Simulation summary

Within transition-state theory on optB88-vdW//r²SCAN+rVV10 (no better than guessing on published processes), the initial uptake of bis(cyclopentadienyl)ruthenium after the inhibitor acetic acid (100 Pa; a layer with a one-molecule gap in each cell wherever it stays) on uncovered TiN(100) vs. amorphous Si₃N₄ functionalized with NH₂ at 4.3/nm² and NH at 4.3/nm² (precursor pressure at the surface 10 Pa) (remark: r2SCAN+rVV10 missed its lab check on sticking probabilities; first steps on ideal surfaces, not a film's selectivity; one patch of a glass that a learned potential made; the slab has a lower form; this approach missed its lab check on selectivity; uptake on TiN(100) is rough) is found to have a log₁₀ of the uptake selectivity ratio, TiN(100) over Si₃N₄, at 250 °C of 19.4 and a log₁₀ of the uptake selectivity ratio, TiN(100) over Si₃N₄, at 350 °C of 16.6.